Compound & Symmetry & Case & Theory & Remark & Result \\
\hline
β-silicon nitride & - & nearest-neighbor H$_{i}$–Ti$_{Si}$ pair, charge state -2, total spin 1/2, point group approx. Cs & HSE & - & combined contribution of all hydrogen atoms to the net spin magnetisation 0.01 electrons; combined contribution of all nitrogen atoms to the net spin magnetisation 0.10 electrons; combined contribution of all silicon atoms to the net spin magnetisation 0.05 electrons; combined contribution of all titanium atoms to the net spin magnetisation 0.84 electrons \\
alpha-gallium nitride & - & migration of the Ti interstitial, path: the lowest for long-range travel within one plane, charge +3 & r²SCAN & the supercell may bias an open shell's anisotropy; not checked against measurements & lowest eigenvalue of the saddle-point elastic dipole tensor relative to the orientation-averaged ground state (positive for lattice expansion) -3.9 eV; middle eigenvalue of ΔP = P$_{saddle}$ − ⟨P$_{ground}$ state⟩, with ⟨ ⟩ the average over orientations (positive for lattice expansion) 6.5 eV; largest eigenvalue of ΔP$_{ij}$ = P$_{ij}$(saddle) − ⟨P$_{ij}$(ground state)⟩ averaged over orientations (positive for lattice expansion) 12.3 eV \\
InGaZnO$_4$ quenched into the amorphous state at 270 K ps⁻¹ & - & O atom (bonded to 2 Ga and 1 Zn; 2.67 Å from the defect) at an O vacancy holding one H (charge -1; as H on metal; the missing O was bonded to 1 In, 1 Ga and 2 Zn; nearest metals Ga at 1.9 Å, In at 2.2 Å, Zn at 2.2 Å, Zn at 2.7 Å and Zn at 3.6 Å) & LAK on r²SCAN geometries & such values missed their lab check; a learned potential made the glass; it may ionize in a larger cell; metals trap two of the electrons, and in HSE06 such forms are almost never as stable as charge +1 & C_Q(¹⁷O) 4.54 MHz \\
Hf2Si & I4/mcm & Hf on Si's site & PBEsol + dilute-defect thermodynamics & not checked against measurements & low-T effective defect formation energy, E$_f$^eff, for the on-stoichiometry crystal 3.48 eV \\
bare W(110) versus amorphous Si3N4 with 4.3 NH2 and 4.3 NH per nm² & - & initial uptake of Mo(CO)6 after the inhibitor 3-hexyne (100 Pa; a layer with a one-molecule gap in each cell wherever it stays), precursor at 10 Pa & transition-state theory on r²SCAN+rVV10 (no better than guessing on published processes) & this method missed its lab check on sticking probabilities; first steps on ideal surfaces, not a film's selectivity; one patch of a glass that a learned potential made; the slab has a lower form; this approach missed its lab check on selectivity; uptake on W(110) may be too high & base-10 logarithm of the uptake rate on W(110) relative to Si$_3$N$_4$ at 150 °C 11.8; base-10 logarithm of the uptake rate on W(110) relative to Si$_3$N$_4$ at 250 °C 10.3; base-10 logarithm of the uptake rate on W(110) relative to Si$_3$N$_4$ at 350 °C 9.3 \\
Ru(0001)-(1×1)-H with H in fcc sites & - & reaction aniline → NHPh* + H* (by N-H scission), 1.01 nm² supercell & RPBE//r²SCAN+rVV10 & not checked against measurements & final-state energy with products adsorbed, relative to reactants at infinite separation 2.40 eV \\
Mg and Hf co-doped wurtzite GaN (4.17% and 4.17% of cation sites, respectively) & - & zero external stress, random alloy modelled by one Ga$_{44}$Mg$_2$Hf$_2$N$_{48}$ SQS & HSE & this method missed its lab check & calculated band gap (counting any defect levels) 3.22 eV \\
zinc-blende SiGe & - & point defect Va$_{Ge}$, an ordered alloy, charge -1, spin 1/2, about Cs symmetry, nucleus: Si with 3 Ge at 2.42 to 2.47 Å, 3.33 Å from the atom with the most spin & PBEsol on HSE06 geometries & a lower, rearranged state exists; the state is in doubt; the ground state is unsure; the isotropic part lacks core polarization & isotropic ²⁹Si hyperfine parameter A$_{iso}$ -303 MHz; A$_{dip}$(²⁹Si) (A∥ = A$_{iso}$ + 2A_dip) -13.8 MHz \\